Calculated properties

* isolated Zn adatom at the B-type step (triangular microfacet) on Ir(111): DFT (PBEsol) (remark: the same calculation in r2SCAN+rVV10 missed its lab check on metal adatoms) adsorption energy of the adatom attached to the step from the lower terrace, free-atom reference (negative = bound) -2.728 eV
* oxygen vacancy near the a-HfO2/a-SiO2 interface (model 2), 1.2 Å into the amorphous SiO2 from interface 1, total charge 0, reaction: Si-Si + H2 → Si-H + H-Si: HSE06 + transition-state theory with a kT/h prefactor (remark: one path at one site in one model; an end point may not be fully relaxed; may include a change elsewhere in the stack; the path dips below its end; the products have a lower arrangement; not checked against measurements) zero-point-corrected log10 of the reverse reaction rate in s⁻¹ at 125 °C -11.1, zero-point-corrected log10 of the reverse reaction rate in s⁻¹ at 400 °C -1.1
* Ga vacancy point defect near the junction of GaN(0001) and Al0.25Ga0.75N lattice-coherent with it in the plane, 1.6 Å inside GaN from its N-polar (000-1) interface with Al0.25Ga0.75N (interface 2), bonded to 4 N: TASK (remark: one site in one model; the defect moves or rebonds away from this site; the same calculation in HSE06 missed its lab check) effective U for charge state +3 1.25 eV
* a-InGaZnO4 slab with a surface OH concentration of 6.9 per nm², reaction O-H* + SiH2I2 → O-SiH2I* + HI (first ligand exchange), cell area 1.16 nm²: RPBE//r2SCAN+rVV10 (remark: r2SCAN+rVV10 missed its lab check on barriers; a higher saddle may lie on the way; one patch of a glass that a learned potential made; the saddle covers only part of the step) energy barrier, largest rise from a minimum to a saddle point 0.73 eV, ΔETS (vs. separated reactants) 0.92 eV, reverse activation energy from an intermediate 1.55 eV, overall ΔE‡ including the desorption step (greatest rise from any state to any that follows it) 0.92 eV
* a free-standing (110) film of 2 cation layers cut from α-PbO2-type (Pbcn) GeO2, indexed on a 4.3 × 5.3 × 4.8 Å cell, bare: HSE06 on r2SCAN+rVV10 geometries (remark: not checked against measurements; the k-mesh can miss a band edge) average bulk-based EA of the two surfaces 5.15 eV
* clean rutile-TiO2(110) slab, C atom (in C3H9Si; bonded to 3 H and Si; C-Si 1.88 Å) of reacted SiMe3Cl (split into C3H9Si (on O) and Cl (on Ti)), 0.87 nm⁻² coverage: r2SCAN on r2SCAN+rVV10 geometries (remark: other products may be lower) Q_Bader of C (ground state) -0.67 e, final-state Bader charge of C, including the core-hole charge -1.38 e, increase in the adsorbate's Bader electron population with the core hole (an overestimate of the charge transfer) 0.10
* polar Pca2_1 Hf0.5Zr0.5O2(001) slab between the (110) faces of two tungsten electrodes shorted together, 8 cation planes thick, ordered alloy, bcc W strained to fit the film, abrupt single-domain model, polarization counted from cubic fluorite, with 1/2 O added and 1/2 H added for each outermost cation at its top interface, polarized toward the top interface: PBEsol on r2SCAN+rVV10 geometries (remark: not checked against measurements) ΔΦBn (top interface, vs. stoichiometric interface) -0.30 eV
* GeTe (R3m), polar rhombohedral structure, in hydrostatic tension: r2SCAN meta-GGA shortest Ge–Te bond length at peak stress among bonds present in the unstrained crystal 2.82 angstrom, max. Ge-Te interatomic distance at max. stress (zero-strain neighbor list) 3.65 angstrom
* adsorbate-free TiN(100), reaction ZnEt* → Zn* + Et* (further dissociation; following ZnEt2 → ZnEt* + Et*; the grafted Zn is bonded to one N of the surface), 1.16 nm² supercell: transition-state theory on RPBE//r2SCAN+rVV10 (remark: not checked against measurements; this method's largest rise lies between other states) log10 of the rate coefficient in s⁻¹ for crossing the barrier from the path's starting point at 100 °C 11.5, log10 of the rate coefficient in s⁻¹ for crossing the barrier from the path's starting point at 200 °C 11.7, log10 of the rate coefficient in s⁻¹ for crossing the barrier from the path's starting point at 300 °C 11.8, log10 of the rate coefficient in s⁻¹ for crossing the barrier from the path's starting point at 400 °C 11.9
* alpha-quartz silicon dioxide, interstitial Na complexed with a substitutional N impurity at the O site, ground-state structure at each charge state q: r2SCAN meta-GGA (remark: the supercell may bias an open shell's anisotropy; not checked against measurements) sensitivity of the defect formation energy to biaxial tensile strain in the (001) plane, charge state +1, electron chemical potential at the VBM -96 meV/%, lowest slope of formation energy vs. tensile strain among defect orientations, uniaxial stress along [100], charge +1, Fermi level at the valence band maximum -76 meV/%, maximum strain derivative of the defect formation energy over orientations, uniaxial tension along [100], charge state +1, Fermi level at the VBM 2 meV/%
* α-gallium(III) nitride, interstitial F complexed with a substitutional O impurity at the N site, charge 0, Cs symmetry, local vibrational mode: the 2nd highest of 5, mostly of atoms other than the defect's O and F: PBEsol at r2SCAN's lattice (remark: may lie within the host's longitudinal optical band) harmonic mode frequency ω (72-site supercell, Brillouin zone sampled at one point) 742 cm⁻¹
* gaseous SiI3, name: triiodosilyl radical: binary-encounter-Bethe (BEB) theory on G0W0 levels//ωB97X-D3(BJ) (remark: this method missed its lab check) peak value of the total electron ionisation cross-section Q_ion 20.3 Å²
* m-hafnium dioxide, O vacancy complexed with a substitutional S impurity at the O site, O sites: CN = 3 to Hf, d_avg = 2.08 Å, and CN = 3 to Hf, d_avg = 2.08 Å, M = 1 μB (q = +3), 0 μB (q = +2), metastable at q = +3: HSE06 hybrid DFT (remark: it has rearranged away from the named sites; one charge is never the lowest (negative U); the carrier changes its orbital on the way; the host also self-traps holes; such barriers missed their lab check, and real ones can be far lower) Marcus barrier for valence-band hole capture by the +2 charge state 0.03 eV
* adsorbate-free Pt(111), surface Pt atom (bonded to H and 9 Pt; 0.2 Å above the adsorbate-free surface's top heavy atom) beside reacted HBr (split into Br (on Pt) and H (on Pt)), 0.94 nm⁻² coverage: PBEsol ΔSCF on r2SCAN+rVV10 geometries (remark: other products may be lower) Pt 4f7/2 core-level binding energy (CLBE, Fermi-level reference, aligned to one measured peak) 71.52 eV, XPS chemical shift of Pt 4f7/2 from the substrate component 0.46 eV
* beta-trisilicon tetranitride (No. 176), interstitial H complexed with a substitutional O impurity at the N site, at the N site with 3 Si neighbors (average distance 1.73 Å), spin moment 1 μB in the -1 charge state and 0 μB in the -2 charge state, with the -2 charge state in a metastable structure: r2SCAN + one-dimensional multiphonon theory with HSE06 coupling (remark: one charge is never the lowest (negative U); the pair isn't bound at some charges; from an extrapolated curve; other routes probably dominate; such values missed their lab check badly, and real capture can be far faster) hole capture cross section by direct multiphonon emission at room temperature for the defect in charge state -2 4.8e-22 cm²
* P21/c Hf0.75Zr0.25O2 with 12.5% of the cations replaced by Y, charge-balanced by O vacancies at 3.12% site concentration, stress-free, Hf21Zr7Y4O62 SQS supercell, one configuration: r2SCAN+rVV10 monoclinic angle β 98.9 deg, volume per cation 35.13 Å³